First-principles data

We ran AM05 on neutral V$_{\mathrm{Zn}}$ in intermetallic RuCu$_3$Zn$_4$ (space group P4/mmm) (32-atom cell) and found that its density of states N(E) averaged over approximately E$_F$ ± 0.4 eV is 0.369 states/eV per atom.
When neutral Zr$_{\mathrm{i}}$ in ordered Zr$_{0.2}$Ti$_{0.8}$S$_2$ (space group P$\bar{3}$m1) (45-atom cell, from the pure elements) is calculated with r2SCAN+D3(BJ) (remark: doubtful: the cell, or its vacuum, may be too small for this result), the E$_f$ is -3.20 eV.